* freestanding HfO₂ membrane with (110) faces and 12 cation layers, derived from the polar oIII polymorph (Pca2_1), polar axis c, bare: r²SCAN on r²SCAN+rVV10 geometries (remark: not checked against measurements) surface formation energy (mean of both faces) 1.82 J/m2, relative energy with the bulk monoclinic (P21/c) phase set to zero 407.9 meV per cation, parent-crystal ΔE vs. bulk monoclinic (P21/c) 61.7 meV per cation, magnitude of the vacuum-level offset between the two faces 0.01 eV
* ionizing electron–TiCl(NH₂)₃ collision in the gas phase that yields the TiCl(NH₂)₂ cation, a neutral NH₂ fragment and 2 free electrons: ωB97M-V//ωB97X-D3(BJ) (remark: not checked against measurements) 0 K thermochemical threshold energy 10.79 eV
* Ir(111) bearing 5.9 terrace Cl per nm², etch step *IrCl2 + *Cl → IrCl3(g) (the Ir is an adatom, and takes Cl from the terrace), 1.02 nm² cell: RPBE//r²SCAN+rVV10 (remark: not checked against measurements; the open-shell product is less sure) ΔE_rxn (to separated products) 2.06 eV, desorption energy (E_des) of the gas-phase product 2.43 eV, ΔE_des of the volatile product from its most stable adsorbed configuration located 2.46 eV
* O(2×2)/Ru(0001) surface with hcp-site O at 1/4 ML coverage, Hf atom (bonded to 4 Br, and to O and 2 Ru of the surface) of intact adsorbed HfBr4, coverage 0.99 per nm²: PBEsol ΔSCF on r²SCAN+rVV10 geometries (remark: its lab check passed, but had no case like this; partly dissociated, with a bond stretched by over 18%; its calibration, in a metal, may not carry over; a bond of the surface opens; less sure for a transition metal in a compound) hafnium 4f7/2 electron binding energy below the Fermi level after calibration against a single experimental peak 15.52 eV
* amorphous InGaZnO₄ (a-InGaZnO₄), O atom (bonded to 1 In, 1 Ga and 1 Zn; 2.70 Å from the defect) at an O vacancy holding two H (charge 0; as two H on metals; the missing O was bonded to 3 In and 1 Zn; nearest metals In at 1.8 Å, Zn at 2.0 Å, In at 2.2 Å, In at 2.6 Å and Ga at 3.5 Å): LAK on r²SCAN geometries (remark: such values missed their lab check; a learned potential made the glass; includes a lasting rearrangement of the glass) NQCC C_Q for ¹⁷O 4.60 MHz
* amorphous In-Ga-Zn oxide (In:Ga:Zn = 1:1:2), O atom (bonded to 1 In and 2 Zn; 3.68 Å from the defect) at an O vacancy (charge +2; the missing O was bonded to 1 Ga and 2 Zn; nearest metals Zn at 2.4 Å, Zn at 2.5 Å, Ga at 3.0 Å, Zn at 3.6 Å and Zn at 3.6 Å): HSE06 on r²SCAN geometries (remark: such values missed their lab check; a learned potential made the glass) NQCC C_Q for ¹⁷O 2.87 MHz
* tetragonal (P42/nmc) phase of Hf₀.₂₅Zr₀.₇₅O₂ doped with Ca on 3.12% of cation sites, with 1.56% of the O sites vacant for charge compensation, stress-free, one quasi-random Zr24Hf7CaO63 cell: DFT-PBEsol (remark: the same calculation in r2SCAN+rVV10 missed its lab check) one third of the trace of the static dielectric tensor at fixed strain 53.2, smallest principal value of ε_r^S (static) 21.2, intermediate principal low-frequency dielectric constant at constant strain, ionic plus electronic 64.7, largest principal static relative permittivity ε^S 73.7
* AlN(101̄0) (clean surface), surface Al atom (bonded to 3 N, and to O of the adsorbate; level with the adsorbate-free surface's top heavy atom) beside intact adsorbed acetic acid, coverage 1.08 per nm²: r²SCAN ΔSCF on r²SCAN+rVV10 geometries (remark: its lab check passed, but had no case like this; its calibration, in a metal, may not carry over; at best metastable, as a reacted form is lower) Al 2p3/2 BE (vs. E_vac of the adsorbate-free surface, one-point calibration to experiment) 78.07 eV
* Si(100)-(2×1), with one OH and one H on each dimer, and every OH on the same side of the row, Cl atom (in Cl2MoO2; bonded to Mo; accepting an H bond from O; one of 2 alike) of reacted MoO2Cl2 (inserted into a surface Si-Si bond), coverage 0.85 per nm²: r²SCAN ΔSCF on r²SCAN+rVV10 geometries (remark: its lab check passed, but had no case like this; other products may be lower; less sure, as electrons probably drifted into a level that the hole pulls down) Cl 2p3/2 BE (vs. E_vac of the adsorbate-free surface, one-point calibration to experiment) 202.87 eV
* densified amorphous SiO2, reaction Si-O + H2O → Si-OH + H-O of one molecule with one Si-O bond, mean over 3 typical bonds: r²SCAN+rVV10 (remark: barely checked against measurements; the glass is a bond-switching model; probably about 0.2 eV too low, to judge by coupled cluster on molecules; at some sites the attacked bond doesn't fully break; includes the molecule's move from another atom, where it may react more easily) activation energy E_a from the lowest-energy pre-reaction state at the bond 1.67 eV
* otherwise clean GaAs(111)A-2×2, reaction H* + H* → H2(g) (recombinative desorption) at two bonded surface atoms (Ga-H and As-H), 1.66 nm² cell: transition-state theory on HSE06-D3(BJ)//r²SCAN+rVV10 (remark: r2SCAN+rVV10 missed its lab check on barriers; a higher saddle may lie on the way) log₁₀ of the first-order rate constant for barrier crossing at 400 °C, in s⁻¹ 3.5, log₁₀ of the first-order rate constant for barrier crossing at 550 °C, in s⁻¹ 5.3, log₁₀ of the first-order rate constant for barrier crossing at 700 °C, in s⁻¹ 6.5
* fluorite calcium fluoride, nearest-neighbor V_{F}–O_{F} pair, charge 0, atom: F with 4 Ca at 2.31 to 2.51 Å, 2.5 Å from the defect: HSE06 ΔSCF on r²SCAN geometries (remark: such values missed their lab check, which had only other elements) F 1s core-electron binding energy shift (ΔCEBE) relative to the pristine lattice 0.29 eV